First-principles data

At the r2SCAN+rVV10 level, the (0001) surface of SrBi2Te4 (R-3m) shows a VBM depth below vacuum of 5.9 eV.
According to DFT-r2SCAN, α-zinc metaphosphate(110) surface has a VBM depth below vacuum of 8.2 eV.
According to DFT-r2SCAN, Gd2GeB2O8(100) surface (Pbcn, orthorhombic) has a VBM depth below vacuum of 7.0 eV.
According to DFT-r2SCAN, Ag4BiIn3Se8O32(20-1) surface (C2/m, monoclinic) has a VBM depth below vacuum of 6.3 eV.
At the DFT-r2SCAN level, Al2ZnSiN4(102) surface (I-42m, tetragonal) shows a VBM depth below vacuum of 5.4 eV.
At the r2SCAN+rVV10 level, the (001) surface of SiAsS (Pnna) shows a VBM depth below vacuum of 6.2 eV.
According to DFT-r2SCAN, a (110)-oriented surface of zinc silicate (Zn2SiO4) (I-42d, tetragonal) has a VBM depth below vacuum of 7.9 eV.
At the r2SCAN+rVV10 level, the (0001) surface of K4BeAs2 (R-3m) shows a VBM depth below vacuum of 2.5 eV.
According to r2SCAN+U+rVV10, SrFe2P4O14(112) surface (P-1, triclinic) has a VBM depth below vacuum of 7.8 eV.
According to r2SCAN+rVV10, C4P2F12(001) surface (P-1, triclinic) has a VBM depth below vacuum of 7.3 eV.
According to r2SCAN+rVV10, SrK4I6(11-20) surface (R-3c, rhombohedral) has a VBM depth below vacuum of 5.9 eV.
According to r2SCAN+rVV10, the (10-2) surface of Zn3Ga2Se6 (C2) has a VBM depth below vacuum of 5.9 eV.